gas-phase reaction In(acac)3 + HF → InF(acac)2 + Hacac, acac: acetylacetonato; transition-state theory on r2SCAN-D4//PBE0-D3(BJ) (remark: not checked against measurements; the saddle lies below the separated products; the barrier from the reactants' complex may be much higher); log10(k′/s⁻¹), with k′ the pseudo-first-order rate constant at 100 Pa co-reactant and 200 °C 2.3; log10(k′/s⁻¹), with k′ the pseudo-first-order rate constant at 100 Pa co-reactant and 300 °C 2.3; log10(k′/s⁻¹), with k′ the pseudo-first-order rate constant at 100 Pa co-reactant and 400 °C 2.3
gas-phase reaction Si3H8 + HF → SiH2(SiH3)F + SiH4; transition-state theory on PBE0-D3(BJ) (remark: not checked against measurements; the barrier from the reactants' complex may be much higher); log10(k′/s⁻¹), with k′ the pseudo-first-order rate constant at 100 Pa co-reactant and 200 °C -12.6; log10(k′/s⁻¹), with k′ the pseudo-first-order rate constant at 100 Pa co-reactant and 300 °C -9.9; log10(k′/s⁻¹), with k′ the pseudo-first-order rate constant at 100 Pa co-reactant and 400 °C -7.9
the gas-phase reaction Sn(NMe2)4 + NH3 → Sn(NH2)(NMe2)3 + HNMe2; transition-state theory on CCSD(T)//PBE0-D3(BJ) (remark: not checked against measurements; the barrier from the reactants' complex may be much higher); log10(k′/s⁻¹), with k′ the pseudo-first-order rate constant at 100 Pa co-reactant and 200 °C -2.1; log10(k′/s⁻¹), with k′ the pseudo-first-order rate constant at 100 Pa co-reactant and 300 °C -1.2; log10(k′/s⁻¹), with k′ the pseudo-first-order rate constant at 100 Pa co-reactant and 400 °C -0.5
gas-phase reaction HfI4 + H2O → HfI3(OH) + HI; transition-state theory on CCSD(T)//PBE0-D3(BJ) (remark: not checked against measurements; the barrier from the reactants' complex may be much higher); log10(k′/s⁻¹), with k′ the pseudo-first-order rate constant at 100 Pa co-reactant and 200 °C 0.6; log10(k′/s⁻¹), with k′ the pseudo-first-order rate constant at 100 Pa co-reactant and 300 °C 1.1; log10(k′/s⁻¹), with k′ the pseudo-first-order rate constant at 100 Pa co-reactant and 400 °C 1.5